1. hydrogen interstitial defect in amorphous In-Si-Zn oxide of metal composition In:Si:Zn = 3:1:2, Fermi level at the conduction band edge, relative to ½H2: DD-PBE0 (remark: a learned potential made the glass; the activation energy is too high, to judge by measurements on In-Ga-Zn oxides) spread (σ) between samples of the lowest formation energy plus long-range migration barrier, charge +1 0.09 eV